DFT results

the gas-phase dissociative ionization e⁻ + MeSH → CH3⁺ + SH + 2 e⁻ (parent molecule: methanethiol) was studied in PBE0-D3(BJ)//ωB97X-D3(BJ) (remark: not checked against measurements), where its reaction threshold energy from thermochemistry at 0 K equals 13.10 eV. Within CCSD(T)//PBE0-D3(BJ), the gas-phase reaction CrCl3 → CrCl2 + Cl (remark: a large T1 diagnostic) is found to have a reaction enthalpy for bond cleavage at 298 K of 281.4 kJ mol⁻¹. the gas-phase oxidative addition Ir(EtCp) + Si2H6 → Ir(EtCp)(SiH3)2 was studied in r²SCAN-D4//ωB97X-D3(BJ) (remark: the same calculation in ωB97M-V missed its lab check on transition metals' reaction enthalpies; strong spin-orbit coupling is left out), where its ΔHr(T = 298 K) equals -356.7 kJ mol⁻¹. Within r2SCAN meta-GGA, C on O's site next to C on Si's site in alpha-quartz SiO2 in P3221 (charge +1, C1 symmetry, local vibrational mode: the 3rd highest of 3) (remark: may lie within the host's longitudinal optical band) is found to have a modal KE fraction (O neighbour, 1.35 Å from defect C) of 0.37, a proportion of the vibrational mode's kinetic energy carried by the defect C with the larger separation from its closest O of 0.33, a proportion of the vibrational mode's kinetic energy carried by the defect C with the smaller separation from its closest O of 0.09, a kinetic energy distribution (KED) fraction for the more strongly contributing of 2 O atoms located 1.28 Å from the defect C of 0.03, a proportion of the vibrational mode's kinetic energy carried by an O neighbour 1.28 Å away from the C of the defect (lesser share of 2 such neighbours) of 0.03 and a tilt of the mode eigenvector away from the c axis at the defect C lying further from its nearest O neighbour of 63 degrees.